Compound	Symmetry	Case	Method	Remark	Direct nonradiative multiphonon electron capture cross section at T = 300 K, initial charge state -2 [cm²]
HfO2	Pca21	tantalum dopant on a hafnium site, total spin moment of 1 μB in the -2 charge state and 0 μB in the -3 charge state, with a metastable structure in the -3 charge state	DD-r2SCAN + one-dimensional multiphonon theory with HSE06 coupling	one charge is never the lowest (negative U); such values missed their lab check badly, and real capture can be far faster	6.3e-18